Compound; System; Theory; Remark; Isotropic hyperfine parameter a(⁶⁹Ga) [MHz]; Axial hyperfine coupling constant b of ⁶⁹Ga (with A∥ = a + 2b) [MHz]
GaN; platinum at an interstitial site, charge +3, spin 1/2, about C1 symmetry, nucleus: Ga with 4 N at 1.82 to 2.22 Å, 1 Pt at 2.40 Å and 2 Ga at 2.63 to 2.73 Å, 2.4 Å from the atom with the most spin; r2SCAN on HSE06 geometries; "this charge is never the stable one; the isotropic part lacks core polarization; in a test radical the isotropic part was over 25% off the all-electron value"; -57.1; 3.63